compound & space group & case & method & relative change in the (0001) interplanar spacing [%] \\
\hline
CsY2TlTe4 & P-6m2 & +1.2% biaxial strain in the (0001) plane & HSE06 & -0.819 \\
B$_2$PAs & P3m1 & biaxial ε$_∥$ = +1.2%, (0001) plane & PBEsol & -0.156 \\
Pb$_3$CdZr$_5$ & P6$_3$/mcm & biaxial ε$_∥$ = +0.5%, (0001) plane & r²SCAN & -0.258 \\
Sn$_2$CoLa$_6$ & P$\bar{6}$2m & biaxial ε$_∥$ = -1.5%, (0001) plane & r²SCAN & 1.687 \\
CrCsTe$_2$ & R3m & biaxial ε$_∥$ = +0.5%, (0001) plane & PBEsol & -0.319 \\
NiAs-type AlAs & P6$_3$/mmc & biaxial ε$_∥$ = -1%, (0001) plane & r²SCAN & 0.886 \\
MgCd2ZnTe4 & R3m & -0.75% biaxial strain in the (0001) plane & r²SCAN & 0.577 \\
Al$_6$Se$_5$S & P3m1 & biaxial ε$_∥$ = +1.5%, (0001) plane & HSE06+D3 & -1.005 \\
GdH$_3$ & P6$_3$/mmc & biaxial ε$_∥$ = -1%, (0001) plane & PBEsol & 0.228 \\
Cu$_4$BaAs$_2$ & R$\bar{3}$m & biaxial ε$_∥$ = +1.6%, (0001) plane & r²SCAN & -0.934 \\
CdLi$_2$STe & P3m1 & biaxial ε$_∥$ = +1.5%, (0001) plane & HSE06 & -1.041 \\
Ni3Co & P63/mmc & -1.2% biaxial strain in the (0001) plane & PBEsol & 0.803 \\
AlIn$_5$YN$_7$ & R3m & biaxial ε$_∥$ = -1%, (0001) plane & r²SCAN & 0.504 \\
Ni$_6$HfGe$_6$ & P6/mmm & biaxial ε$_∥$ = +0.75%, (0001) plane & r²SCAN & -0.392 \\
HfZr & P-6m2 & +2% biaxial strain in the (0001) plane & r²SCAN & -1.250 \\
Sr2LaFe3O9 & P-3m1 & +1% biaxial strain in the (0001) plane & r²SCAN & -0.525 \\
CuCo$_3$CaB & P6/mmm & biaxial ε$_∥$ = +1.5%, (0001) plane & PBEsol & -1.318 \\
SnCdK$_2$I$_6$ & R3 & biaxial ε$_∥$ = +2%, (0001) plane & HSE06 & -2.652 \\
Sn9Si7 & P3m1 & -0.75% biaxial strain in the (0001) plane & r²SCAN & 0.317 \\
CSi$_5$ & R32 & biaxial ε$_∥$ = +1%, (0001) plane & HSE06 & -0.191 \\
Ge$_3$Si$_6$C & R3m & biaxial ε$_∥$ = +2%, (0001) plane & r²SCAN & -0.702 \\
GaSnAgF$_6$ & P3 & biaxial ε$_∥$ = -0.75%, (0001) plane & r²SCAN+rVV10 & 0.641 \\
ZnCoBa$_2$O$_2$S$_2$ & P3m1 & biaxial ε$_∥$ = +2.4%, (0001) plane & r²SCAN & -2.165 \\
CaLa2RhO6 & R-3 & -0.75% biaxial strain in the (0001) plane & r²SCAN & 0.659 \\
CoLa & P6$_3$/mmc & biaxial ε$_∥$ = +0.5%, (0001) plane & PBEsol & -0.339 \\
Zn$_6$CdSe$_7$ & R3m & biaxial ε$_∥$ = +0.75%, (0001) plane & HSE06 & -0.476 \\
Li$_2$HCl & R$\bar{3}$m & biaxial ε$_∥$ = +1%, (0001) plane & PBEsol & -0.396 \\
Hg$_2$Zn$_2$SSe$_3$ & P3m1 & biaxial ε$_∥$ = +0.8%, (0001) plane & HSE06 & -0.543 \\
PdSnTe$_3$Se & P3m1 & biaxial ε$_∥$ = -0.75%, (0001) plane & r²SCAN & 1.238 \\
Ni2Ag2In5Bi & P3m1 & +1.5% biaxial strain in the (0001) plane & r²SCAN & -1.980 \\
Ac$_2$O$_3$ & P$\bar{3}$m1 & biaxial ε$_∥$ = -2%, (0001) plane & HSE06 & 2.359 \\
Ga$_2$In$_4$Te$_3$Se$_3$ & P3m1 & biaxial ε$_∥$ = -1.2%, (0001) plane & HSE06+D3 & 0.845 \\